DFT results

Q: What does r²SCAN give for Co substituting for Cu at the coincidence interface of Al-terminated θ-CuAl₂(001) with Ta-terminated WC-type TaN(0001) (substituting on the most compressed Cu site, one solute atom per 1.08 nm², matched at 3:15 surface cells, rotated by 15°, TaN strained by 0.1% and -3.7%) (remark: not checked against measurements; an idealized interface, with no sites tried inside the TaN)?
A: The segregation energy from a substitutional site in bulk CuAl2 (negative if bound) is 0.14 eV.